Calculated properties

Task: estimate the HSEsol result for AgBiTe2 (space group R-3m).
Answer: net spin moment 0.00 μ_B/atom

Q: What does PBE give for LuCoAl2 (space group Cmcm)?
A: The net spin moment is 0.00 μ_B/atom.